Simulation summary

crystal	case	functional	remark	result
reaction Ru(acac)3* → Ru(acac)2* + acac* on Ru(0001) precovered with 3.8 NH per nm²	1.59 nm² cell, acac: acetylacetonate	harmonic transition-state theory on optB88-vdW//rev-vdW-DF2	the same calculation in rev-vdW-DF2 missed its lab check on clean surfaces' barriers; the barrier may be too high, as the path starts above the reactants' lowest state; any barrier to entering the layer is left out; DFT didn't follow the whole path; may be too fast, as any rise to the separated fragments isn't counted	base-10 logarithm of the reaction probability per incident gas molecule at 300 °C, if not blocked by the layer 0.0
the reaction MoOCl4* → MoOCl3* + Cl* on Mo(110) precovered with 10.7 O per nm²	1.12 nm² cell	harmonic transition-state theory on rev-vdW-DF2	this method missed its lab check on clean surfaces' barriers; the layer has a lower arrangement that the search missed; the barrier may be far too high, as the path may not begin at the reactant's lowest pose; the layer rearranges into a higher form than its reference, and a lower one may exist; a lower path, on which other bonds change too, may exist; may be too fast, as any rise to the separated fragments isn't counted	base-10 logarithm of the reaction probability per incident gas molecule at 300 °C, if not blocked by the layer 0.0
the reaction SiH3OC(CH3)(CHC(CH3)(O))* → SiH2OC(CH3)(CHC(CH3)(O))* + H* on Rh(111)	-	harmonic transition-state theory on RPBE//rev-vdW-DF2	the path may rise further; the barrier may be far too high, as the path may not begin at the reactant's lowest pose; it probably has a faster way to split; only an estimate, as no saddle converged; a reactant or product has no intact minimum; further bonds break past the saddle	log10 of the reactive sticking probability at 300 °C -8.4